DFT results

Task: estimate the DFT-HSE06 result for the rhombohedral Li5Cl3Br2 (11-20) surface in R-3m, no. 166 (5.4 Å thick).
Answer: ionization potential 6.92 eV

Q: What does DFT-PBEsol give for the orthorhombic In2Sc3N5 (0 1 0) surface in Immm, no. 71 (6.9 Å thick)?
A: The ionization potential is 4.09 eV.